Simulation summary

When TlCs2Cl3 in Immm, #71 (-1.5% (001) biaxial strain) is calculated with SCAN+rVV10, the strain energy per atom is 1.844 meV/atom and the mean in-plane normal stress in the tension-positive convention is -0.457 GPa. When WVNbTi in F-43m, #216 (-0.75% (001) biaxial strain) is calculated with PET-OMAD-S (machine-learned potential), the strain energy per atom is 0.942 meV/atom and the mean in-plane normal stress in the tension-positive convention is -1.310 GPa. When CsK4H5 in C2/m (-1% biaxial strain in the (001) plane) is calculated with LDA, the strain energy per atom is 0.463 meV/atom and the mean in-plane normal stress in the tension-positive convention is -0.351 GPa. We ran GGA-PBEsol on ordered Ga0.4Al0.6As in Cm, #8 (-2.4% strain along the [100] axis, no transverse cell relaxation) and found that its strain energy per atom is 5.876 meV/atom and its uniaxial stress σ (positive in tension) is -3.490 GPa. When YSc2AlN4 in R-3m (+0.8% biaxial strain in the (10-10) plane) is calculated with PET-OMat-S (machine-learned potential), the strain energy per atom is 1.726 meV/atom and the mean in-plane normal stress in the tension-positive convention is 2.962 GPa. When AgCuIn in I4mm (-3% biaxial strain in the (100) plane) is calculated with PET-MAD-S 1.6 (machine-learned potential), the strain energy per atom is 3.228 meV/atom and the mean in-plane normal stress in the tension-positive convention is -0.872 GPa. We ran SevenNet-0+D3(BJ) (machine-learned potential) on cubic dimagnesium silicide (+1% (111) biaxial strain) and found that its strain energy per atom is 1.339 meV/atom and its mean in-plane normal stress in the tension-positive convention is 1.025 GPa. When Ga2In4As3Sb3 in P3m1, #156 (ε_[1-100] = -0.5%, uniaxial) is calculated with GGA-PBEsol, the strain energy per atom is 0.150 meV/atom and the uniaxial stress σ (positive in tension) is -0.326 GPa.